Computed values

Crystal	Case	Functional	Remark	Result
substrate-free HfO2 film with a thickness of 8 cation layers, cut parallel to the (101) plane of the polar Pca21 crystal	c as the polar axis, biaxial strain of -1.5%, no adsorbates	HSE06 on r²SCAN+rVV10 geometries	not checked against measurements; it may have no barrier to the lower form; only metastable; the k-mesh can miss a band edge	electron affinity from the bulk CBM at the positive polar surface -0.08 eV; electron affinity from the bulk CBM at the negative polar surface 2.94 eV
substrate-free Hf0.5Zr0.5O2 film with a thickness of 3 cation layers, cut parallel to the (100) plane of the polar Pca21 crystal	polar axis along c, alternating Hf and Zr planes, clean surfaces	HSE06 on r²SCAN+rVV10 geometries	not checked against measurements; it may have no barrier to the lower form; only metastable; the k-mesh can miss a band edge	electron affinity from the bulk CBM at the positive polar surface 2.81 eV; electron affinity from the bulk CBM at the negative polar surface 2.95 eV
unsupported ultrathin film of rutile-phase SnO2 (P42/mnm) consisting of 10 cation planes parallel to (001)	surface loading of 1 HF for every 23 Å² of each face	one-shot HSE06 on r²SCAN+rVV10 orbitals and geometries	not checked against measurements; sensitive to the arrangement of H; the k-mesh can miss a band edge	bulk-based electron affinity of the surface with the higher vacuum level 6.51 eV; EA (bulk band edge, lower-vacuum-level surface) 6.46 eV